Calculated properties

ωB97M-V//r2SCAN+rVV10 predicts that MoO2Cl2 adsorbed on a full inhibitor layer of (dimethylamino)trimethylsilane (bound by SiMe3(NMe2) + H* → SiC3H9* + C2H7N; 3.0 per nm²) on hydroxylated monoclinic ZrO2(-111) facet bearing 4.5 bridging OH groups per square nanometer (1.33 nm² cell) (remark: not checked against measurements) has a non-dissociative adsorption energy (negative if bound) of -0.31 eV.
GGA-PBEsol predicts that a 6-atom Ag cluster on Si(100)-(2×1), with one H on each dimer atom (lowest form found, unreacted with the surface) (remark: the same calculation in r2SCAN+rVV10 missed its lab check; rests on an intact structure that is metastable against reacting with the surface; the flat form isn't level) has a per-atom dissociation energy of the supported cluster into isolated adatoms of 0.50 eV, a dissociation energy for loss of one atom as an isolated adatom of 0.40 eV, a formation energy per atom relative to the bulk metal of 1.08 eV, an E_bind per atom, free-atom reference (positive = stable) of 2.01 eV, an energy required to break up into separate 4- and 2-atom clusters on the surface of 0.70 eV and an energy required to break up into separate 3- and 3-atom clusters on the surface of 1.07 eV.
rev-vdW-DF2//r2SCAN+rVV10 gives the reaction SiHCl3(g) → SiCl3* + H* (dissociative adsorption) at the two atoms of one dimer (bare Ge and bare Ge) on Si(001)-(2×1):H surface, apart from the reacting sites (2.36 nm² cell) (remark: not checked against measurements) a reactant adsorption energy (negative if bound) of -0.35 eV and a reaction energy with the separated reactants as the zero of energy, to the product of -1.70 eV.
r2SCAN+rVV10 gives CF2 adsorbed on a bare CoSi2(111) slab with a Si-Co-Si surface trilayer (coverage 0.91 per nm², intact) (remark: at best metastable, as a reacted form is lower in r2SCAN+rVV10) an E_def(surface) of 0.19 eV, a molecular deformation energy on adsorption of 0.09 eV, a ΔE_int of the deformed adsorbate and slab of -2.80 eV, a nonlocal correlation contribution to the adsorption energy (dispersion) of -0.20 eV, a ZPE change on adsorption of 0.07 eV and a maximum harmonic frequency of the adsorbate of 1063 cm^-1.
ωB97X-D3(BJ) gives gaseous GaMe2(OPh)⁻ (doublet, anion of: dimethyl(phenoxo)gallium) a r(Ga-C) (center to ligand) of 2.018 Å, a Ga–O distance of 1.948 Å, an angle subtended at Ga by two C atoms of 114 deg, a smallest C–Ga–O bond angle of 100 deg and a largest carbon–gallium–oxygen bond angle of 105 deg.
HSE predicts that germanium-doped wurtzite AlN (18.8% of the cation sites) with 6.25% compensating cation vacancies (stress-free, one quasi-random Al36Ge9N48 cell) (remark: this method missed its lab check) has a computed energy band gap (counting any defect levels) of 3.8 eV.
r2SCAN+rVV10 gives polar orthorhombic (Pca21) HfO2 with Mg on 6.25% of the cation sites and compensating vacancies on 3.12% of the O sites ((001) film at 0% biaxial strain, one quasi-random Hf30Mg2O62 cell) a volumetric mass density of 10.037 g/cc and an effective frequency of the polar lattice vibrations of 305 cm^-1.
rev-vdW-DF2//r2SCAN+rVV10 gives the removal of one surface atom as H2O(g) on HF-exposed hydroxylated wurtzite ZnO(0001) surface (initially 5.6 bridging OH per nm², 3.7 HF per nm² adsorbed) (1.08 nm² cell) (remark: not checked against measurements; a rebuilt layer, which a real surface needn't reach; an upper bound; the polar slab has an unscreened field) an energy required for removal at the least strongly held site found, any ligands being taken from the surface of 1.29 eV.